## FeCo2Al8 (space group Immm), (001) surface, 15.9 Å film
PBEsol results
remark: not the ground state
nearest-neighbor distance averaged over all atoms: 2.434 Å
height difference between the highest and lowest nuclei in the film: 14.46 Å
shortest interatomic contact: 2.324 Å

## Ca2In3 (space group Fdd2), (100) surface plane, d_slab = 10.8 Å
r2SCAN+rVV10+SOC results
remark: doubtful: it includes the strain energy of another functional's geometry
specific surface energy: 0.87 J m⁻²

## Ti6CoCu5 (space group Cmm2)
r2SCAN results
formation energy from the elements: -0.13 eV per atom

## Pt2Ge (space group P31m), W-for-Pt substitution (W_Pt) (11-fold site), substitution level 1/18
HSE06 results
remark: doubtful: it includes the strain energy of another functional's geometry
substitution energy E_sub: 2.88 eV

## SrLaO4 (space group Cm), (010) surface plane, d_slab = 10.1 Å
HSE06 results
density of states within about 0.2 eV of the Fermi energy: 0.463 states/eV per atom

## TeP2O6F2 (space group P-3)
N12-SX results
calculated E_gap: 5.37 eV

## SrPtH4 (space group Immm), neutral Pt vacancy, 36-atom cell
HSE06 results
calculated largest energy gap near the Fermi level: 2.751 eV
calculated energy gap between occupied and unoccupied states: 0.000 eV

## Cd4Se3Te (space group Pc), Sb-for-Se substitution (Sb_Se) (site 1 of 3), substitution level 1/12
HSE06 results
remark: doubtful: it includes the strain energy of another functional's geometry
substitution energy E_sub: 2.53 eV

## Mn2RhSe4 (space group P1), neutral H interstitial, 35-atom cell
r2SCAN results
maximum host-atom displacement Δr_max: 0.176 Å

## TiCoGa2 (space group Cmcm)
PBEsol+DMFT results
maximum PM-phase persistent d-shell moment: 0.116 μB
largest instantaneous d-electron local moment: 1.623 μB
QP mass enhancement: 1.264

## LaRhAgGa2 (space group P4/nmm), (100) surface plane, d_slab = 8.6 Å
r2SCAN results
work function Φ: 3.83 eV

## ScTi2Ru3 (space group P4/mmm), neutral vacant Ru site (Va_Ru) (next to 6 Ru and 8 Ti), 54-atom supercell
r2SCAN results
average outward displacement of the defect's nearest neighbors: -0.015 Å
maximum host-atom displacement Δr_max: 0.040 Å

## Ga2TeS (space group Cm), neutral Ga-on-S antisite (site 3 of 3), 36-atom cell, from the pure elements
HSE06+D3(BJ) results
remark: doubtful: it includes the strain energy of another functional's geometry
ΔE_f: 3.61 eV

## Ni2GeSi (space group P21/m), (001) surface plane, d_slab = 11.3 Å
PBEsol results
specific surface energy: 1.65 J m⁻²

## Cu5NiSn2 (space group Pmm2)
MACE-MPA-0 (machine-learned potential) results
bulk modulus K: 117 GPa

## Sc2Pd3Al (space group P-3m1), Cd substituting for Al, 1 in 8
PBEsol results
substitution energy E_sub: 0.70 eV

## SrRh2Ga2 (space group I4/mmm), (100) surface plane, d_slab = 8.6 Å
HSE06 results
remark: doubtful: it includes the strain energy of another functional's geometry
specific surface energy: 1.39 J m⁻²

## Cd2Zn3O5 (space group R-3m), Mg substituting for Zn (site 1 of 2), 1 in 12
PBEsol results
substitution energy E_sub: -2.81 eV

## InGa3Sb4 (space group Pmm2), As-for-Sb substitution (As_Sb) (next to 4 Ga), substitution level 1/16
PBE0 results
calculated largest energy gap near the Fermi level: 1.033 eV
calculated energy gap between occupied and unoccupied states: 1.033 eV
measured: undoped Ga0.75In0.25Sb (alloy, F-43m): band gap = 0.5 eV (polycrystal, 300 K, electrical and optical)

## AgCu2SbS4 (space group I-42m), neutral Ag vacancy, 32-atom cell
HSE06 results
remark: doubtful: the result may have an error that comes from the set-up or the analysis
calculated largest energy gap near the Fermi level: 0.889 eV

## Sr2Au4Ge3As (space group C222), Pb-for-Ge substitution (Pb_Ge) (4-fold site), substitution level 1/9
HSE06 results
density of states within about 0.4 eV of the Fermi energy: 0.320 states/eV per atom

## Sc2ZrN3 (space group Immm), (001) surface, 4.8 Å film
HSE06 results
remark: doubtful
work function Φ: 2.14 eV

## Hf2Ni2Sn (space group P42/mnm), (100) surface plane, d_slab = 3.5 Å
PBEsol results
work function Φ: 3.91 eV

## Ru2Co (space group P-6m2), (11-20) surface plane, d_slab = 6.6 Å
BLYP results
work function Φ: 3.87 eV

## Hf4AgAu3Cu16 (space group P-43m)
MACE-MPA-0 (machine-learned potential) results
formation energy from the elements: -0.23 eV per atom

## CsCd4P3 (space group P4/mmm), neutral P vacancy (4-fold site), 32-atom cell
DD-RSH-CAM results
remark: doubtful
calculated largest energy gap near the Fermi level: 0.432 eV
total spin moment per cell: 1 μB

## Zr3CrSe6 (space group R-3), Bi-for-Zr substitution (Bi_Zr) (site 2 of 2), substitution level 1/9
PBEsol+DMFT results
maximum PM-phase persistent d-shell moment: 4.540 μB
largest instantaneous d-electron local moment: 4.596 μB

## Na2LaYS4 (space group P2/m)
PBEsol results
formation energy from the elements: -1.87 eV per atom

## YOs2Si2 (space group I4/mmm), neutral vacant Si site (Va_Si), 25-atom supercell
HSE06 results
density of states within about 0.4 eV of the Fermi energy: 0.438 states/eV per atom

## RbKCa2Sb2 (space group P4mm), Ba-for-Rb substitution (Ba_Rb), substitution level 1/4
r2SCAN0 results
calculated energy gap between occupied and unoccupied states: 0.000 eV

## VRhSb (space group F-43m), (110) surface plane, d_slab = 6.4 Å
r2SCAN results
net magnetization: 0.35 μ_B/atom

## TlHfS2Cl (space group P21/m)
MACE-MPA-0 (machine-learned potential) results
lowest zone-centre optic mode frequency (negative when imaginary): 27.77 cm^-1